DFT results

According to HSE, a lutetium dopant on an yttrium site in YPt2Ni3 [P6/mmm, no. 191] (sublattice concentration 1/6) (remark: doubtful: the cells may be in different spin or electronic states, so their differences needn't come from the stated change) has a DOS near EF (about ±0.4 eV) of 0.356 states/eV per atom, an electron spin polarization in an energy window around EF of -32.59 %, a total spin magnetic moment of the cell of 15.46 μ_B and a maximum local spin moment of 1.000 μ_B.
According to WC, Au substituting for Zn (site 3 of 3) in Ca2PdZn4Si3 [P-4m2] (1 in 12) has a DOS near EF (about ±0.4 eV) of 0.320 states/eV per atom.
At the r²SCAN level, Ge substituting for Ni (site 4 of 4) in MnFe8Co3Ni4 [P4mm] (12.5% Ge) shows a DOS near EF (about ±0.4 eV) of 0.752 states/eV per atom, an electron spin polarization in an energy window around EF of -45.61 %, a total spin magnetic moment of the cell of 63.08 μ_B and a maximum local spin moment of 2.964 μ_B.
At the DFT-LDA level, a neutral interstitial krypton atom in Ir2Al3 [P-3m1, no. 164] (45-atom simulation cell) shows a DOS near EF (about ±0.4 eV) of 0.382 states/eV per atom.
At the DFT-LDA level, a phosphorus dopant on a selenium site (site 3 of 4) in Hf3VS4Se4 [Pm, no. 6] (25% P substitution) shows a DOS near EF (about ±0.4 eV) of 0.314 states/eV per atom, a total spin magnetic moment of the cell of 0.001 μ_B and a maximum local spin moment of 0.001 μ_B.
According to DFT-LDA, Ca5Zn2Sb [Fmmm, no. 69] has a DOS near EF (about ±0.4 eV) of 0.872 states/eV per atom.
At the r2SCAN+SOC level, a palladium dopant on a silver site in BaAg2Al [P6_3/mmc, no. 194] (sublattice concentration 1/16) shows a DOS near EF (about ±0.4 eV) of 0.512 states/eV per atom.
At the r2SCAN+SOC level, a neutral Mg-on-Al antisite (site 1 of 4) in Mg3LaAl8 [P3] (36-atom cell) shows a DOS near EF (about ±0.4 eV) of 0.398 states/eV per atom.
At the DFT-LDA level, CoRh2S4 [Fd-3m, no. 227] shows a DOS near EF (about ±0.4 eV) of 0.571 states/eV per atom.
At the HISS level, an arsenic dopant on a tellurium site (site 1 of 2) in ordered SnS1.5Te0.5 [P1, no. 1] (sublattice concentration 1/4) shows a DOS near EF (about ±0.4 eV) of 0.079 states/eV per atom.
According to DFT-LDA, Sc2NbZn [P4/mmm] (remark: doubtful: the average over energy may be far from the value at the Fermi level itself, and can even change the other way) has a DOS near EF (about ±0.4 eV) of 0.972 states/eV per atom.
At the optPBE-vdW level, Mg3Y3RhAgCu [P3] shows a DOS near EF (about ±0.4 eV) of 0.772 states/eV per atom.